{"formula": "Rh₄Cu₃BaO₁₂", "sg": "Im3̄, no. 204", "xc": "HSE06", "calculated band gap [eV]": 0.0}